Computed values

* Hg2 In2 Sr1 (I4/mmm), r2SCAN structure: r2SCAN with spin–orbit coupling + Boltzmann transport with a constant mean free path (remark: not checked against measurements) transverse orbital magnetoresistance Δρ/ρ (averaged over three axes, with field times mean free path at 100 T nm) 1.8 %, transverse orbital magnetoresistance Δρ/ρ (averaged over three axes, with field times mean free path at 1000 T nm) 55 %, longitudinal orbital magnetoresistance Δρ/ρ (averaged over three axes, with field times mean free path at 100 T nm) 0.50 %, longitudinal orbital magnetoresistance Δρ/ρ (averaged over three axes, with field times mean free path at 1000 T nm) 12 %
* amorphous InGaZnO4 of low density (5.24 g/cm³), O atom (of those within 4 Å) whose 1s level changes most at an O vacancy (charge +2): r2SCAN with half a core hole (remark: such values missed their lab check; a learned potential made the glass; most sites include a lasting rearrangement of the glass) shift of the centroid of the O K-edge absorption (relative to the same atom without the defect, mean over 16 sites) -0.23 eV, shift of the centroid of the O K-edge absorption (relative to the same atom without the defect, lowest of 16 sites) -0.64 eV, shift of the centroid of the O K-edge absorption (relative to the same atom without the defect, highest of 16 sites) 0.09 eV, scatter (1σ) of the shift of the centroid of the O K-edge absorption (over 16 sites) 0.21 eV
* gas-phase ligand exchange between SiH2Cl2 and AlH3 to form SiH3Cl and AlH2Cl: transition-state theory with Eckart tunneling on CCSD(T)//ωB97X-D3(BJ) (remark: not checked against measurements; overstated, as the saddle lies below the reactants) log10 of the rate constant in cm³ molecule⁻¹ s⁻¹ (100 °C, high-pressure limit) -14.5, log10 of the rate constant in cm³ molecule⁻¹ s⁻¹ (200 °C, high-pressure limit) -14.2, log10 of the rate constant in cm³ molecule⁻¹ s⁻¹ (300 °C, high-pressure limit) -14.0, log10 of the rate constant in cm³ molecule⁻¹ s⁻¹ (400 °C, high-pressure limit) -13.8
* 1 ML H(fcc)/Ru(0001), intact adsorbed CO, coverage 0.99 per nm²: r2SCAN on r2SCAN+rVV10 geometries work function with the adsorbate 5.15 eV
* two-atom system of uncharged Ni and Lu in free space, lowest electronic state found, relative to the separate atoms: scalar-relativistic Hartree-Fock (remark: not checked against measurements) interaction energy (0.3 Å apart) 10817.7 eV, interaction energy (0.35 Å apart) 7141.6 eV, interaction energy (0.4 Å apart) 4799.3 eV, interaction energy (0.45 Å apart) 3324.4 eV, interaction energy (0.5 Å apart) 2370.8 eV, interaction energy (0.6 Å apart) 1269.6 eV
* the gas-phase ion-pair formation e⁻ + Mo(SiMe3)F5 → MoF5⁻ + SiMe3⁺ + e⁻: ωB97M-V//ωB97X-D3(BJ) (remark: not checked against measurements; the neutral has a lower form) thermochemical threshold energy at 0 K 4.28 eV
* amorphous In-Ga-Zn-O (In:Ga:Zn = 2:1:2), O atom (bonded to 3 In and 1 Ga; 3.97 Å from the defect) at interstitial H (charge +1; as a hydroxyl; nearest metals Ga at 2.4 Å, In at 2.4 Å, In at 2.7 Å, Zn at 2.8 Å and Zn at 3.0 Å): HSE06 on r2SCAN geometries (remark: such values missed their lab check; a learned potential made the glass) quadrupole coupling C_Q of ¹⁷O -1.30 MHz
* Si2H6-adsorbed hydroxylated α-Al2O3 (0001) surface, 15.3 bridging OH groups/nm², coverage 0.73 per nm², intact: r2SCAN+rVV10 deformation energy of the surface 0.01 eV, deformation energy of the adsorbate 0.05 eV, interaction energy of the deformed adsorbate and surface -0.45 eV, nonlocal dispersion term of the adsorption energy -0.24 eV
* SiO2(101) surface (α-cristobalite) bearing 4.9 OH/nm² as single silanols, reaction Hf-O-H* + ZrCl4 → Hf-O-ZrCl3* + HCl (next cycle's ligand exchange; following O-H* + HfCl4 → O-HfCl3* + HCl and then O-HfCl3* + H2O → O-HfCl2(OH)* + HCl and then O-HfCl2(OH)* + H2O → O-HfCl(OH)2* + HCl and then O-HfCl(OH)2* + H2O → O-Hf(OH)3* + HCl; the grafted Hf is bonded to one O and one OH of the surface), 1.63 nm² cell: RPBE//r2SCAN+rVV10 (remark: r2SCAN+rVV10 missed its lab check on barriers; a lower path may exist) transition-state energy (relative to the separated reactants) 0.50 eV, reverse barrier (from the adsorbed products) 0.06 eV
* the reaction Mo3Si(s) + MoO2Cl2(g) → MoCl2(s) + SiO2(s) + 3 Mo(s): rev-vdW-DF2 (remark: this method missed its lab check, putting depositions too far uphill) electronic reaction energy -3.62 eV, reaction free energy with each gas at 1 bar (200 °C) -2.40 eV, reaction free energy with each gas at 1 bar (300 °C) -2.17 eV, reaction free energy with each gas at 1 bar (400 °C) -1.94 eV
* gaseous AlCl2(NEt2), name: dichloro(diethylamido)aluminium: ωB97M-V without VV10//ωB97X-D3(BJ) (remark: not checked against measurements) mean static electronic polarizability 16.2 Å³
* the gas-phase ion-pair formation e⁻ + NbCl4(SMe) → NbCl3(SMe)⁺ + Cl⁻ + e⁻: ωB97M-V//ωB97X-D3(BJ) (remark: not checked against measurements) thermochemical threshold energy at 0 K 6.82 eV